We ran r2SCAN+rVV10 on an orthorhombic CaSn₂Bi(111) slab [Cmcm, orthorhombic] (remark: perhaps lowered by a distortion) and found that its surface energy γ is 0.62 J/m2.
When CsNb2Ir17 [P-3m1] is calculated with r2SCAN, the bulk modulus K is 101 GPa.
We ran r2SCAN on a tetragonal ScMg₂Si₂(001) slab [P4/mbm, tetragonal] and found that its surface energy γ is 0.93 J/m2.
When CsRb3V4F12 [P63/mmc] is calculated with r2SCAN+U, the calculated density is 4.45 g/cm³ and the energy above the convex hull of competing phases is 13 meV atom⁻¹.
When rhombohedral Zn₂Ga₂O₅ [R3m, rhombohedral] is calculated with r2SCAN, the calculated density is 5.91 g/cm³, the energy above the convex hull of competing phases is 89 meV atom⁻¹ and the cohesive energy is 4.34 eV atom⁻¹.
We ran r2SCAN on a cubic ThCu₄Ag(111) slab [F4̄3m, cubic] and found that its molecular CH₄ adsorption energy (DFT, r2SCAN) is -0.12 eV.
When monoclinic Pd₁₁Ag₂₄Sb [Cm, monoclinic] is calculated with r2SCAN, the modulus of rigidity is 36 GPa and the elastic modulus (E) is 98 GPa.
When trigonal Li₂Ta₇Se₁₂ [P3̄1m, trigonal] is calculated with r2SCAN, the average volume per atom is 20.0 Å^3/atom.
When a tetragonal Sc₄Zr₂Ti₃Al₁₉(117) slab [P4/mmm, tetragonal] is calculated with r2SCAN+rVV10, the surface energy γ is 1.62 J/m2.
When cubic Nb₄C₃ [Pm3̄m, cubic] is calculated with r2SCAN, the average volume per atom is 12.6 Å^3/atom.
When WRe4C3 [P-6m2] is calculated with PBEsol, the average volume per atom is 11.1 Å^3/atom.
When trigonal TiNb₂S₆ [P3̄m1, trigonal] is calculated with LDA, the enthalpy of formation is -1.24 eV atom⁻¹.